formula	space group	theory	result
K2(ClF4)(HF2)	C2/m, no. 12	HSE	static k value 8
chalcopyrite CuBSe2	I-42d	r²SCAN	V/N 17 Å³/atom